{"formula": "diffusion of subsurface N toward the stepped Ru(10-15) surface", "case": "the most weakly bound atom of an adsorbed layer of 4.9 N atoms/nm² (5 per cell), with the others left on the surface, from its most stable site up to 2.15 Å deep to that on the surface", "xc": "rev-vdW-DF2 + harmonic transition-state theory", "remark": "not checked against measurements; a lower route may have been missed", "log10 of the rate constant in s⁻¹ (200 °C)": 8.8, "log10 of the rate constant in s⁻¹ (300 °C)": 9.5, "log10 of the rate constant in s⁻¹ (400 °C)": 10.1}
{"formula": "diffusion of subsurface H toward the stepped Rh(211) surface", "case": "1.4 H atoms/nm², from its most stable site 2.15 to 4.3 Å deep to that up to 2.15 Å deep, no tunneling", "xc": "BEEF-vdW + harmonic transition-state theory on rescaled rev-vdW-DF2 geometries and vibrations", "remark": "the same calculation in rev-vdW-DF2 missed its lab check", "log10 of the rate constant in s⁻¹ (200 °C)": 7.7, "log10 of the rate constant in s⁻¹ (300 °C)": 8.5, "log10 of the rate constant in s⁻¹ (400 °C)": 9.2}
{"formula": "inward diffusion of F at the Mo(111) surface", "case": "1.9 F atoms/nm², from its most stable site up to 2.15 Å deep to that 2.15 to 4.3 Å deep", "xc": "r2SCAN+rVV10 + harmonic transition-state theory on rescaled rev-vdW-DF2 geometries and vibrations", "remark": "not checked against measurements", "log10 of the rate constant in s⁻¹ (200 °C)": 4.4, "log10 of the rate constant in s⁻¹ (300 °C)": 5.8, "log10 of the rate constant in s⁻¹ (400 °C)": 6.7}